DFT results

r2SCAN run on PdRuHf2As2 (I-42d), (114) facet (remark: may be polar) finished: surface energy = 1.87 J/m²
r2SCAN run on Na2WO4 (Fd-3m), (310) surface finished: surface energy = 0.60 J/m²